Relaxed structures from a DFT study of C on Si's site near the interface of SiO2 on 4H-SiC(11-20)

They can include metastable forms and reference structures, such as a clean host or a free molecule. Learned potentials proposed many of the starting structures, and made any amorphous part.

A periodic cell (C81H4O57Si105, charge +1, net moment 1 μB), relaxed in r2SCAN:
247
Lattice="10.6618 0 0 0 10.0772 0 0.455 0.5969 26.1351" pbc="T T T"
C 8.099 2.12 0.519
Si 2.798 0.165 0.616
C 2.817 2.087 0.586
C 6.413 9.525 0.61
Si 8.113 0.219 0.707
Si 4.567 5.196 0.714
C 4.546 7.085 0.655
C 10.044 7.229 0.736
Si 6.338 7.63 0.658
Si 1.013 2.641 0.763
Si 6.325 2.731 0.765
C 0.928 4.538 0.776
C 6.332 4.602 0.813
Si 9.916 5.359 0.778
C 1.081 9.522 0.754
Si 1.17 7.677 0.881
Si 9.015 2.737 2.131
Si 0.119 0.179 2.22
Si 5.442 0.158 2.157
Si 3.692 2.677 2.182
C 3.679 4.56 2.239
C 7.263 7.115 2.22
Si 3.712 7.72 2.244
Si 9.04 7.779 2.227
C 3.668 9.625 2.194
C 9.007 9.666 2.226
C 5.456 2.046 2.259
C 0.113 2.063 2.26
C 9.021 4.628 2.265
Si 1.906 5.17 2.284
Si 7.243 5.231 2.304
C 1.976 7.041 2.369
Si 2.794 0.175 3.744
C 2.789 2.067 3.742
C 8.128 2.096 3.721
C 6.35 9.624 3.725
Si 8.121 0.203 3.753
Si 1.006 2.687 3.79
Si 6.346 2.69 3.782
C 1.011 4.569 3.818
C 6.343 4.58 3.816
Si 4.572 5.207 3.778
Si 9.904 5.22 3.801
C 4.604 7.107 3.774
C 9.908 7.122 3.782
Si 1.029 7.727 3.817
Si 6.372 7.74 3.759
C 1.021 9.617 3.764
Si 0.126 0.175 5.305
Si 5.457 0.175 5.282
C 0.123 2.066 5.329
C 5.458 2.068 5.323
Si 3.679 2.69 5.291
Si 9.011 2.7 5.289
C 3.682 4.58 5.321
C 9.012 4.587 5.332
Si 1.907 5.21 5.335
Si 7.237 5.216 5.336
C 1.914 7.106 5.348
C 7.245 7.112 5.311
Si 3.691 7.731 5.303
Si 9.016 7.741 5.31
C 3.681 9.62 5.294
C 9.006 9.632 5.301
Si 2.791 0.175 6.834
Si 8.12 0.18 6.837
C 2.791 2.069 6.842
C 8.121 2.073 6.843
C 4.576 7.108 6.844
Si 6.35 7.736 6.836
C 6.343 9.625 6.838
Si 1.013 2.692 6.862
Si 6.344 2.694 6.86
C 1.017 4.58 6.876
C 6.348 4.583 6.88
Si 4.573 5.213 6.853
Si 9.904 5.216 6.857
C 9.906 7.112 6.854
Si 1.02 7.734 6.864
C 1.013 9.622 6.854
C 5.455 2.076 8.414
C 10.784 2.07 8.415
Si 3.676 2.692 8.38
Si 9.008 2.694 8.385
C 3.687 4.581 8.4
C 9.016 4.583 8.396
Si 1.91 5.212 8.403
Si 7.242 5.217 8.405
C 1.91 7.107 8.402
C 7.24 7.113 8.38
Si 3.684 7.732 8.37
Si 9.016 7.736 8.38
C 3.676 9.621 8.383
C 9.005 9.624 8.386
Si 5.451 10.258 8.378
Si 10.783 10.253 8.389
C 2.786 2.063 9.921
C 8.115 2.068 9.935
Si 4.585 5.213 9.924
Si 9.91 5.21 9.917
C 4.579 7.105 9.904
C 9.911 7.105 9.921
Si 1.02 7.731 9.927
Si 6.351 7.745 9.897
C 1.003 9.623 9.94
C 6.332 9.634 9.931
Si 2.78 10.247 9.918
Si 8.114 10.252 9.918
Si 1.008 2.688 9.957
Si 6.344 2.698 9.957
C 1.026 4.576 9.954
C 6.359 4.588 9.975
C 7.27 7.129 11.427
Si 3.677 7.724 11.417
Si 9.044 7.74 11.45
C 5.454 2.103 11.535
C 10.766 2.075 11.529
Si 3.663 2.673 11.452
Si 8.995 2.685 11.469
C 3.708 4.556 11.469
C 9.025 4.574 11.457
Si 1.93 5.205 11.479
Si 7.272 5.251 11.483
C 1.912 7.097 11.464
C 3.665 9.612 11.466
C 8.995 9.623 11.465
Si 5.432 10.266 11.47
Si 10.772 10.252 11.481
C 2.732 2.018 12.937
Si 9.974 5.206 12.938
C 4.607 7.044 12.896
Si 6.338 7.739 12.901
C 8.07 2.036 13.012
Si 4.541 5.185 13.009
C 9.937 7.078 12.992
Si 1.058 7.724 13.016
C 0.979 9.595 13.022
C 6.283 9.616 13.009
Si 2.748 10.217 13.006
Si 8.062 10.2 12.996
Si 1.007 2.691 13.087
Si 6.338 2.714 13.116
C 1.106 4.597 13.062
C 6.435 4.706 13.156
C 6.783 5.517 14.365
C 7.152 6.958 14.444
Si 3.828 7.678 14.409
Si 3.556 2.57 14.46
Si 8.974 2.671 14.461
C 9.297 4.473 14.456
C 2.055 7.189 14.541
Si 8.973 7.572 14.506
C 8.923 9.449 14.476
C 3.703 9.517 14.511
Si 10.654 10.133 14.528
C 5.362 2.036 14.622
C 10.713 1.956 14.614
C 3.714 4.483 14.592
Si 1.979 5.314 14.624
Si 5.442 10.195 14.612
H 8.455 9.831 15.39
O 6.417 5.067 15.544
H 2.869 2.09 15.674
O 4.722 7.218 15.744
O 9.623 6.832 15.849
O 6.216 9.377 15.821
O 3.024 9.466 15.827
O 5.499 2.712 15.924
O 1.002 5.037 15.894
O 0.51 9.392 15.884
O 0.315 2.348 16.02
O 8.421 2.299 15.972
Si 4.977 4.278 15.956
Si 10.043 5.246 15.951
Si 6.263 7.74 16.002
Si 1.763 8.373 15.987
Si 9.656 2.739 16.967
O 9.589 4.363 17.237
O 4.552 4.715 17.42
O 6.949 7.389 17.423
O 1.652 7.555 17.359
O 9.63 1.997 18.359
Si 7.181 8.053 18.92
Si 4.615 4.32 18.996
Si 1.724 7.784 18.961
O 8.609 8.829 18.956
O 5.868 8.976 19.105
O 3.933 2.897 19.233
O 3.282 8.114 19.207
O 0.611 8.895 19.338
O 6.17 4.277 19.39
O 3.879 10.499 19.584
O 1.428 6.457 19.842
Si 4.435 9.033 19.846
Si 9.324 2.073 19.946
O 3.82 5.405 19.861
Si 9.822 9.172 20.006
Si 3.338 1.769 20.209
O 1.732 1.914 20.233
O 7.782 2.414 20.227
O 7.224 7.027 20.154
O 9.688 0.619 20.491
O 10.216 3.179 20.707
Si 6.909 3.674 20.704
Si 2.516 5.692 20.781
Si 1.039 2.938 21.284
O 1.843 4.34 21.328
O 7.778 4.845 21.372
O 9.712 8.352 21.382
O 4.611 8.637 21.4
Si 7.196 6.326 21.618
O 3.733 1.821 21.771
O 5.815 3.264 21.79
O 3.039 6.594 22.024
O 5.671 6.348 22.17
Si 4.426 7.363 22.386
Si 4.999 2.207 22.678
O 1.034 2.299 22.779
O 8.113 6.991 22.767
Si 8.991 8.344 22.825
O 5.894 0.914 22.978
O 7.995 9.576 23.12
Si 7.189 0.656 23.915
O 8.067 2.025 23.924
O 4.416 7.9 23.904
O 10.037 3.762 24.032
O 10.143 8.286 23.963
O 4.52 2.881 24.051
Si 0.858 3.132 24.155
O 2.219 4.029 24.336
O 7.587 4.561 24.434
Si 8.64 3.302 24.739
Si 3.63 3.671 25.124
Si 3.961 8.357 25.375
Si 10.302 8.985 25.403
O 6.471 10.465 25.374
O 4.316 5.098 25.529
Si 7.766 5.796 25.501
O 7.449 7.421 25.466
O 0.967 9.961 25.527
O 3.869 9.996 25.479
O 9.146 10.118 25.522
O 0.757 2.457 25.631
H 6.007 2.881 25.741
O 9.377 5.649 25.675
O 2.473 7.747 25.7
H 1.91 5.532 26.041

A periodic cell (C81H4O57Si105, charge +1, net moment 1 μB), relaxed in r2SCAN:
247
Lattice="10.6618 0 0 0 10.0772 0 0.455 0.5969 26.1351" pbc="T T T"
C 8.095 2.116 0.519
Si 2.796 0.16 0.621
C 2.811 2.082 0.587
C 6.409 9.52 0.609
Si 8.109 0.214 0.708
Si 4.564 5.189 0.717
C 4.543 7.079 0.659
C 10.042 7.224 0.74
Si 6.335 7.625 0.66
Si 1.007 2.634 0.76
Si 6.321 2.725 0.763
C 0.924 4.532 0.779
C 6.33 4.597 0.814
Si 9.913 5.354 0.78
C 1.08 9.516 0.761
Si 1.168 7.671 0.886
Si 9.01 2.73 2.131
Si 0.115 0.172 2.223
Si 5.438 0.15 2.157
Si 3.687 2.67 2.183
C 3.676 4.553 2.241
C 7.259 7.108 2.224
Si 3.709 7.713 2.249
Si 9.036 7.772 2.231
C 3.665 9.617 2.197
C 9.003 9.659 2.228
C 5.452 2.038 2.256
C 0.108 2.056 2.258
C 9.017 4.621 2.267
Si 1.902 5.162 2.286
Si 7.239 5.224 2.306
C 1.973 7.032 2.373
Si 2.79 0.166 3.747
C 2.783 2.058 3.743
C 8.123 2.087 3.72
C 6.345 9.615 3.726
Si 8.116 0.194 3.755
Si 1.002 2.679 3.79
Si 6.34 2.68 3.779
C 1.006 4.56 3.82
C 6.338 4.571 3.816
Si 4.567 5.198 3.782
Si 9.9 5.212 3.802
C 4.6 7.098 3.78
C 9.903 7.113 3.786
Si 1.024 7.718 3.822
Si 6.367 7.731 3.764
C 1.016 9.608 3.767
Si 0.121 0.165 5.307
Si 5.451 0.164 5.283
C 0.117 2.055 5.327
C 5.452 2.057 5.318
Si 3.673 2.68 5.292
Si 9.005 2.69 5.287
C 3.677 4.57 5.324
C 9.007 4.577 5.332
Si 1.902 5.199 5.338
Si 7.231 5.205 5.336
C 7.24 7.101 5.316
Si 3.687 7.721 5.309
Si 9.011 7.731 5.315
C 3.676 9.61 5.297
C 9.001 9.621 5.302
C 1.909 7.095 5.353
Si 2.785 0.162 6.837
Si 8.114 0.167 6.837
C 2.783 2.057 6.842
C 8.114 2.061 6.838
Si 6.344 7.723 6.845
C 6.337 9.611 6.838
Si 1.006 2.681 6.861
Si 6.337 2.681 6.852
C 1.012 4.569 6.878
C 6.341 4.571 6.878
Si 4.567 5.201 6.859
Si 9.898 5.205 6.857
C 4.57 7.096 6.852
C 9.899 7.101 6.86
Si 1.014 7.722 6.87
C 1.006 9.611 6.856
C 5.445 2.057 8.399
C 10.775 2.058 8.412
Si 3.667 2.678 8.38
Si 9 2.682 8.378
C 3.679 4.567 8.407
C 9.009 4.57 8.395
Si 1.905 5.2 8.406
Si 7.234 5.203 8.403
C 1.903 7.096 8.411
C 7.233 7.097 8.393
Si 3.678 7.718 8.381
Si 9.009 7.722 8.389
C 3.668 9.607 8.387
C 8.998 9.61 8.386
Si 5.444 10.238 8.377
Si 10.775 10.241 8.391
C 2.772 2.05 9.921
C 8.102 2.052 9.923
Si 6.329 2.679 9.932
Si 4.568 5.197 9.941
Si 9.912 5.2 9.911
C 4.57 7.089 9.919
C 9.904 7.093 9.934
Si 1.014 7.721 9.938
Si 6.344 7.718 9.92
C 0.994 9.612 9.942
C 6.325 9.609 9.931
Si 2.772 10.233 9.922
Si 8.105 10.234 9.915
Si 1 2.679 9.952
C 1.025 4.567 9.955
C 6.344 4.567 9.964
Si 8.99 2.671 11.447
C 9.023 4.56 11.438
Si 3.678 7.701 11.442
C 5.419 2.067 11.482
C 10.756 2.066 11.524
Si 3.641 2.671 11.453
C 3.698 4.552 11.503
Si 1.908 5.202 11.495
Si 7.27 5.202 11.466
C 1.903 7.094 11.481
C 7.256 7.092 11.463
Si 9.028 7.722 11.466
C 3.653 9.594 11.472
C 8.986 9.604 11.46
Si 5.415 10.242 11.458
Si 10.763 10.243 11.48
C 4.624 7.02 12.927
C 2.714 2.029 12.951
C 8.058 2.012 12.975
Si 6.313 2.625 13.024
Si 9.884 5.215 12.951
C 9.918 7.092 13.03
Si 1.046 7.73 13.032
Si 6.339 7.737 12.956
C 0.97 9.609 13.028
C 6.269 9.636 13.004
Si 2.74 10.219 13.006
Si 8.057 10.197 12.981
Si 0.99 2.714 13.076
C 1.027 4.607 13.064
C 6.467 4.561 13.11
Si 4.593 5.156 13.05
C 7.287 4.808 14.338
Si 8.91 2.663 14.433
C 8.78 4.618 14.416
Si 3.835 7.662 14.434
Si 3.546 2.594 14.473
C 7.199 7.385 14.541
Si 8.986 7.689 14.548
C 3.694 9.508 14.499
C 8.953 9.553 14.476
Si 10.667 10.205 14.526
C 5.344 2.049 14.57
C 10.675 2.045 14.608
C 3.698 4.506 14.622
Si 1.907 5.324 14.618
C 2.043 7.192 14.563
Si 5.413 10.226 14.607
H 8.453 9.922 15.38
O 6.64 4.955 15.479
H 2.875 2.089 15.687
O 0.763 5.02 15.744
O 4.746 7.236 15.773
O 3.03 9.471 15.823
O 5.536 2.75 15.853
Si 5.069 4.336 15.902
Si 9.823 5.293 15.917
O 9.591 6.903 15.889
O 0.525 9.455 15.88
O 6.12 9.525 15.918
O 8.388 2.299 15.95
O 10.937 2.398 16.025
Si 6.245 7.883 16.046
Si 1.754 8.401 15.986
Si 9.604 2.758 16.963
O 9.458 4.379 17.204
O 4.717 4.769 17.389
O 1.648 7.583 17.358
O 6.933 7.477 17.455
O 9.588 2.031 18.36
Si 7.205 8.113 18.948
Si 4.68 4.343 18.96
Si 1.754 7.807 18.958
O 8.638 8.882 18.974
O 3.965 2.924 19.157
O 3.318 8.129 19.191
O 5.905 9.043 19.175
O 6.213 4.271 19.42
O 0.647 8.919 19.355
O 3.868 0.446 19.552
O 3.855 5.417 19.815
O 1.463 6.47 19.824
Si 4.443 9.072 19.856
Si 9.342 2.102 19.961
Si 9.86 9.206 20.017
Si 3.362 1.814 20.157
O 1.757 1.962 20.195
O 7.267 7.056 20.154
O 7.806 2.415 20.297
O 9.752 0.657 20.496
O 10.245 3.222 20.684
Si 6.939 3.689 20.747
Si 2.559 5.705 20.752
Si 1.068 2.969 21.263
O 1.885 4.36 21.311
O 7.811 4.873 21.384
O 9.735 8.385 21.39
O 4.584 8.685 21.416
Si 7.225 6.354 21.616
O 3.771 1.875 21.715
O 5.852 3.307 21.85
O 3.072 6.6 22
O 5.696 6.394 22.152
Si 4.439 7.39 22.381
Si 5.008 2.225 22.676
O 1.052 2.324 22.757
O 8.138 7.007 22.772
Si 9.007 8.364 22.828
O 5.89 0.92 22.972
O 7.999 9.587 23.119
Si 7.183 0.659 23.914
O 8.062 2.026 23.926
O 4.418 7.899 23.909
O 10.034 3.756 24.025
O 10.156 8.296 23.966
O 4.495 2.861 24.053
Si 0.86 3.137 24.145
O 2.215 4.04 24.34
O 7.586 4.56 24.434
Si 8.639 3.301 24.739
Si 3.623 3.668 25.126
Si 3.959 8.352 25.38
Si 10.303 8.985 25.411
O 6.468 10.46 25.372
O 4.317 5.09 25.53
Si 7.764 5.793 25.503
O 7.447 7.418 25.469
O 0.968 9.959 25.534
O 3.866 9.991 25.484
O 9.146 10.115 25.526
O 0.758 2.454 25.619
H 6.004 2.879 25.737
O 9.375 5.643 25.677
O 2.47 7.743 25.704
H 1.906 5.528 26.044

A periodic cell (C81H4O57Si105, charge +2), relaxed in r2SCAN:
247
Lattice="10.6618 0 0 0 10.0772 0 0.455 0.5969 26.1351" pbc="T T T"
C 8.095 2.116 0.516
Si 2.798 0.165 0.617
C 2.811 2.084 0.585
C 6.409 9.52 0.603
Si 8.11 0.216 0.706
Si 4.564 5.189 0.711
C 4.542 7.079 0.658
C 10.04 7.223 0.741
Si 6.334 7.623 0.656
Si 1.006 2.633 0.753
Si 6.32 2.725 0.757
C 0.923 4.531 0.776
C 6.329 4.596 0.81
Si 9.912 5.351 0.777
C 1.079 9.518 0.756
Si 1.166 7.664 0.886
Si 9.008 2.728 2.126
Si 0.112 0.17 2.227
Si 5.437 0.151 2.153
Si 3.685 2.67 2.179
C 3.675 4.553 2.239
C 7.258 7.107 2.223
Si 3.71 7.712 2.246
Si 9.033 7.77 2.232
C 3.664 9.616 2.196
C 9.002 9.657 2.228
C 5.451 2.039 2.253
C 0.108 2.054 2.254
C 9.017 4.619 2.265
Si 1.9 5.16 2.282
Si 7.237 5.222 2.301
C 1.973 7.033 2.375
Si 2.79 0.165 3.745
C 2.783 2.058 3.742
C 8.122 2.085 3.718
C 6.344 9.613 3.724
Si 8.114 0.193 3.754
Si 1.002 2.677 3.786
Si 6.339 2.679 3.775
C 1.005 4.559 3.819
C 6.338 4.569 3.815
Si 4.566 5.197 3.778
Si 9.898 5.21 3.8
C 4.599 7.097 3.78
C 9.902 7.111 3.787
Si 1.023 7.716 3.823
Si 6.366 7.729 3.762
C 1.016 9.606 3.767
Si 0.119 0.163 5.306
Si 5.45 0.162 5.28
C 0.116 2.054 5.326
C 5.451 2.055 5.316
Si 3.672 2.679 5.289
Si 9.004 2.688 5.283
C 3.676 4.568 5.324
C 9.006 4.575 5.332
Si 1.902 5.198 5.336
Si 7.23 5.204 5.333
C 7.239 7.099 5.317
Si 3.686 7.719 5.308
Si 9.009 7.729 5.314
C 3.675 9.608 5.298
C 9 9.619 5.302
C 1.908 7.093 5.355
Si 2.783 0.161 6.835
Si 8.112 0.165 6.835
C 2.782 2.055 6.842
C 8.113 2.058 6.838
Si 6.336 2.68 6.847
Si 6.343 7.721 6.842
C 6.336 9.608 6.838
Si 1.005 2.679 6.858
C 1.011 4.567 6.879
C 6.341 4.569 6.877
Si 4.566 5.199 6.856
Si 9.898 5.202 6.854
C 4.569 7.093 6.854
C 9.898 7.098 6.863
Si 1.013 7.72 6.869
C 1.005 9.608 6.857
C 5.443 2.054 8.397
C 10.773 2.055 8.412
Si 3.665 2.676 8.377
Si 8.999 2.68 8.373
C 3.678 4.565 8.408
C 9.008 4.568 8.396
Si 1.905 5.198 8.403
Si 7.233 5.201 8.398
C 1.902 7.093 8.413
C 7.233 7.095 8.396
Si 3.677 7.716 8.379
Si 9.008 7.72 8.387
C 3.666 9.605 8.389
C 8.996 9.607 8.387
Si 5.441 10.236 8.372
Si 10.773 10.238 8.388
C 2.77 2.048 9.923
C 8.101 2.05 9.924
Si 0.998 2.677 9.947
Si 6.328 2.677 9.924
Si 4.567 5.195 9.938
Si 9.912 5.198 9.908
C 4.569 7.087 9.922
C 9.904 7.09 9.938
Si 1.014 7.717 9.936
Si 6.342 7.717 9.916
C 0.991 9.608 9.944
C 6.322 9.607 9.932
Si 2.767 10.231 9.918
Si 8.101 10.232 9.911
C 1.024 4.564 9.957
C 6.342 4.565 9.964
Si 8.988 2.67 11.442
C 9.023 4.559 11.44
Si 3.679 7.7 11.44
Si 5.402 10.243 11.448
C 5.413 2.065 11.476
C 10.753 2.061 11.526
Si 3.635 2.67 11.452
C 3.698 4.551 11.507
Si 1.907 5.195 11.493
Si 7.27 5.198 11.46
C 1.906 7.087 11.485
C 7.257 7.091 11.469
Si 9.029 7.72 11.465
C 3.645 9.592 11.475
C 8.982 9.601 11.464
Si 10.759 10.24 11.475
C 4.631 7.024 12.938
Si 6.335 7.751 12.941
C 2.713 2.027 12.962
C 8.051 2.012 12.974
Si 6.305 2.624 13.011
Si 9.887 5.202 12.951
C 9.926 7.086 13.036
Si 1.057 7.723 13.032
C 0.964 9.602 13.028
C 6.258 9.651 13.011
Si 2.737 10.22 13.009
Si 8.045 10.203 12.969
Si 0.986 2.703 13.07
C 1.025 4.596 13.071
C 6.467 4.559 13.108
Si 4.592 5.155 13.05
C 7.288 4.814 14.326
Si 8.893 2.658 14.438
C 8.775 4.618 14.419
Si 3.837 7.669 14.442
Si 3.544 2.608 14.482
C 3.687 9.516 14.507
C 8.907 9.54 14.484
Si 10.666 10.179 14.521
C 10.656 2.027 14.619
C 5.345 2.072 14.565
C 3.698 4.517 14.624
Si 1.909 5.32 14.622
C 2.047 7.189 14.569
C 7.221 7.498 14.554
Si 9.026 7.658 14.562
Si 5.399 10.25 14.617
H 8.424 9.912 15.394
O 6.635 5.058 15.453
H 2.887 2.107 15.706
O 0.765 5.001 15.745
O 5.594 2.804 15.813
O 4.764 7.256 15.776
O 3.013 9.477 15.824
Si 5.077 4.374 15.899
Si 9.828 5.27 15.93
O 9.596 6.884 15.907
O 0.501 9.424 15.874
O 6.111 9.567 15.935
O 8.381 2.287 15.954
O 10.925 2.364 16.02
Si 1.752 8.391 15.998
Si 6.235 7.933 16.09
Si 9.595 2.732 16.977
O 9.46 4.354 17.208
O 4.731 4.786 17.389
O 1.648 7.577 17.365
O 6.948 7.505 17.466
O 9.589 2.002 18.367
Si 4.686 4.34 18.962
Si 1.763 7.806 18.97
Si 7.214 8.133 18.974
O 8.649 8.896 18.985
O 3.984 2.912 19.132
O 3.333 8.117 19.183
O 5.908 9.059 19.176
O 6.221 4.273 19.418
O 0.66 8.923 19.358
O 3.847 10.514 19.547
O 3.851 5.402 19.818
O 1.467 6.469 19.83
Si 4.443 9.073 19.86
Si 9.346 2.095 19.974
Si 9.875 9.209 20.031
Si 3.365 1.818 20.145
O 1.762 1.981 20.181
O 7.27 7.067 20.167
O 7.809 2.412 20.294
O 9.767 0.657 20.517
O 10.248 3.226 20.678
Si 6.945 3.69 20.747
Si 2.561 5.702 20.76
Si 1.07 2.972 21.262
O 1.881 4.365 21.326
O 7.82 4.875 21.378
O 9.744 8.377 21.395
O 4.591 8.684 21.416
Si 7.23 6.352 21.625
O 3.779 1.882 21.701
O 5.861 3.31 21.851
O 3.078 6.601 22.001
O 5.701 6.391 22.158
Si 4.445 7.389 22.383
Si 5.011 2.226 22.67
O 1.052 2.32 22.752
O 8.145 7.002 22.781
Si 9.012 8.359 22.831
O 5.89 0.918 22.967
O 8.003 9.583 23.119
Si 7.182 0.657 23.907
O 8.062 2.023 23.924
O 4.422 7.901 23.91
O 4.494 2.858 24.048
O 10.034 3.755 24.021
O 10.163 8.293 23.969
Si 0.859 3.135 24.139
O 2.212 4.039 24.339
O 7.584 4.558 24.431
Si 8.639 3.3 24.732
Si 3.623 3.668 25.119
Si 3.959 8.354 25.377
Si 10.3 8.979 25.413
O 6.469 10.456 25.369
O 4.315 5.091 25.526
Si 7.764 5.793 25.497
O 7.448 7.418 25.468
O 0.969 9.96 25.544
O 3.865 9.992 25.483
O 9.154 10.118 25.526
O 0.758 2.45 25.615
H 6.002 2.874 25.734
O 9.375 5.644 25.673
O 2.468 7.746 25.704
H 1.904 5.526 26.04

A periodic cell (C81H4O57Si105, charge +1, net moment 1 μB), relaxed in r2SCAN:
247
Lattice="10.6618 0 0 0 10.0772 0 0.455 0.5969 26.1351" pbc="T T T"
C 8.096 2.118 0.519
Si 2.796 0.164 0.616
C 2.813 2.085 0.586
C 6.409 9.523 0.611
Si 8.111 0.217 0.708
Si 4.563 5.194 0.713
C 4.542 7.083 0.653
C 10.04 7.227 0.737
Si 6.334 7.628 0.657
Si 1.009 2.639 0.761
Si 6.322 2.729 0.763
C 0.924 4.536 0.778
C 6.329 4.601 0.812
Si 9.912 5.357 0.778
C 1.077 9.52 0.755
Si 1.166 7.673 0.883
Si 9.011 2.734 2.131
Si 0.116 0.177 2.223
Si 5.439 0.156 2.158
Si 3.688 2.675 2.182
C 3.676 4.558 2.239
C 7.259 7.113 2.221
Si 3.71 7.718 2.244
Si 9.036 7.776 2.229
C 3.665 9.622 2.194
C 9.004 9.663 2.228
C 5.453 2.044 2.257
C 0.11 2.061 2.259
C 9.017 4.626 2.266
Si 1.902 5.168 2.284
Si 7.239 5.229 2.304
C 1.973 7.038 2.37
Si 2.792 0.172 3.746
C 2.785 2.065 3.743
C 8.124 2.093 3.722
C 6.347 9.621 3.726
Si 8.118 0.2 3.756
Si 1.003 2.685 3.791
Si 6.341 2.687 3.781
C 1.007 4.566 3.82
C 6.339 4.577 3.816
Si 4.567 5.205 3.779
Si 9.9 5.218 3.802
C 4.6 7.104 3.775
C 9.905 7.12 3.783
Si 1.026 7.724 3.821
Si 6.369 7.737 3.762
C 1.018 9.614 3.766
Si 0.124 0.173 5.309
Si 5.454 0.171 5.285
C 0.119 2.063 5.329
C 5.454 2.064 5.321
Si 3.675 2.688 5.293
Si 9.007 2.698 5.29
C 3.678 4.578 5.323
C 9.008 4.584 5.333
Si 1.903 5.208 5.338
Si 7.232 5.213 5.336
C 7.242 7.109 5.312
Si 3.689 7.729 5.307
Si 9.014 7.738 5.314
C 3.679 9.617 5.297
C 9.004 9.629 5.302
C 1.912 7.103 5.35
Si 2.789 0.172 6.84
Si 8.118 0.176 6.841
C 2.786 2.066 6.843
C 8.117 2.07 6.843
C 4.574 7.105 6.847
Si 6.349 7.732 6.842
C 6.341 9.62 6.839
Si 1.009 2.691 6.864
Si 6.34 2.691 6.858
C 1.013 4.579 6.879
C 6.343 4.579 6.877
Si 4.569 5.211 6.857
Si 9.901 5.215 6.86
C 9.904 7.11 6.856
Si 1.019 7.731 6.869
C 1.011 9.62 6.856
C 5.448 2.067 8.407
C 10.779 2.069 8.415
Si 3.67 2.69 8.383
Si 9.004 2.694 8.384
C 3.682 4.578 8.404
C 9.012 4.581 8.399
Si 1.907 5.212 8.408
Si 7.237 5.214 8.404
C 1.909 7.107 8.406
C 7.239 7.108 8.383
Si 3.684 7.729 8.379
Si 9.015 7.732 8.387
C 3.675 9.618 8.388
C 9.004 9.621 8.387
Si 5.45 10.249 8.383
Si 10.782 10.252 8.395
C 2.778 2.063 9.924
C 8.108 2.066 9.932
Si 6.335 2.693 9.944
Si 4.572 5.209 9.938
Si 9.912 5.212 9.922
C 4.579 7.102 9.911
C 9.914 7.106 9.924
Si 1.022 7.732 9.936
Si 6.354 7.732 9.912
C 1.004 9.624 9.942
C 6.334 9.624 9.932
Si 2.782 10.246 9.928
Si 8.114 10.248 9.922
Si 1.003 2.694 9.957
C 1.026 4.58 9.956
C 6.347 4.577 9.963
C 7.274 7.104 11.43
Si 3.688 7.718 11.436
C 5.436 2.082 11.516
C 10.762 2.08 11.529
Si 3.653 2.685 11.454
Si 8.99 2.691 11.463
C 3.699 4.565 11.495
C 9.025 4.575 11.453
Si 1.914 5.215 11.496
Si 7.263 5.218 11.476
C 1.917 7.108 11.473
Si 9.043 7.738 11.457
C 3.667 9.611 11.478
C 8.999 9.623 11.461
Si 5.437 10.246 11.477
Si 10.775 10.259 11.485
C 4.627 7.043 12.909
Si 6.377 7.685 12.948
C 2.725 2.037 12.954
C 8.058 2.028 13.006
Si 6.339 2.72 13.044
Si 4.609 5.177 13.034
Si 9.894 5.237 12.978
C 9.946 7.113 13.001
Si 1.059 7.746 13.021
C 0.983 9.625 13.032
C 6.304 9.591 13.004
Si 2.756 10.232 13.017
Si 8.072 10.208 12.996
Si 0.986 2.729 13.087
C 1.043 4.62 13.068
C 6.453 4.643 13.132
C 8.815 4.687 14.446
C 7.273 5.304 14.391
C 7.257 6.936 14.445
Si 3.853 7.654 14.426
Si 3.549 2.61 14.471
Si 8.889 2.774 14.457
Si 8.983 7.649 14.516
C 3.718 9.519 14.527
C 8.944 9.513 14.481
Si 10.651 10.214 14.526
C 5.376 2.004 14.641
C 10.649 2.06 14.601
C 3.725 4.5 14.613
Si 1.938 5.328 14.618
C 2.061 7.21 14.55
Si 5.496 10.149 14.613
H 8.46 9.895 15.387
O 6.587 4.972 15.605
H 2.893 2.085 15.685
O 4.753 7.17 15.741
O 0.827 5.045 15.773
O 6.249 9.305 15.806
O 3.066 9.465 15.836
O 5.538 2.698 15.862
Si 5.097 4.347 15.912
Si 9.876 5.322 15.911
O 9.647 6.941 15.876
O 0.557 9.49 15.875
O 8.391 2.333 15.97
O 0.279 2.415 16.012
Si 6.322 7.649 15.966
Si 1.762 8.411 15.982
Si 9.619 2.791 16.962
O 9.514 4.413 17.211
O 1.647 7.586 17.347
O 4.618 4.682 17.393
O 6.967 7.342 17.425
O 9.616 2.049 18.354
Si 7.188 8.03 18.904
O 8.613 8.817 18.947
Si 4.645 4.309 18.969
Si 1.726 7.783 18.952
O 5.874 8.956 19.085
O 3.961 2.885 19.213
O 3.285 8.104 19.205
O 0.616 8.89 19.344
O 6.189 4.272 19.405
O 3.887 10.489 19.573
O 3.829 5.393 19.82
O 1.436 6.443 19.817
Si 4.446 9.023 19.832
Si 9.329 2.084 19.945
Si 9.822 9.17 19.995
Si 3.354 1.765 20.191
O 1.747 1.916 20.219
O 7.232 7.025 20.158
O 7.79 2.408 20.259
O 9.699 0.622 20.461
O 10.229 3.179 20.709
Si 6.918 3.673 20.722
Si 2.533 5.684 20.75
Si 1.057 2.937 21.273
O 1.863 4.337 21.315
O 7.791 4.844 21.386
O 9.709 8.364 21.38
O 4.626 8.635 21.39
Si 7.205 6.326 21.62
O 3.746 1.821 21.755
O 5.825 3.271 21.813
O 3.053 6.589 21.993
O 5.68 6.347 22.176
Si 4.432 7.361 22.373
Si 4.999 2.206 22.677
O 1.048 2.303 22.773
O 8.12 6.991 22.772
Si 8.992 8.347 22.822
O 5.889 0.91 22.982
O 7.994 9.576 23.125
Si 7.184 0.654 23.916
O 8.063 2.022 23.927
O 4.402 7.898 23.895
O 10.035 3.757 24.028
O 10.146 8.289 23.962
O 4.506 2.869 24.052
Si 0.859 3.132 24.149
O 2.214 4.035 24.34
O 7.584 4.558 24.435
Si 8.639 3.3 24.736
Si 3.625 3.669 25.122
Si 3.956 8.353 25.368
Si 10.299 8.983 25.404
O 6.468 10.463 25.377
O 4.314 5.094 25.528
Si 7.763 5.795 25.499
O 7.447 7.42 25.468
O 0.964 9.961 25.532
O 3.864 9.992 25.479
O 9.145 10.117 25.525
O 0.756 2.455 25.626
H 6.004 2.879 25.739
O 9.374 5.646 25.675
O 2.467 7.746 25.701
H 1.905 5.53 26.042
